DFT results

In$_{7}$Cr$_{9}$S$_{24}$ (#8); DFT (r2SCAN); bulk over shear modulus 2.17; longitudinal sound speed 5.20 km/s; transverse sound speed 2.78 km/s; mean sound speed 3.10 km/s; Debye temperature 336 K; minimum lattice thermal conductivity 0.79 W/(m K)
Sr3LaBi3 (P213); r2SCAN+rVV10; energy above hull 0.0 meV/atom; cohesive energy 3.73 eV/atom; density 6.75 g/cm³; formation energy with spin-orbit coupling -1.178 eV/atom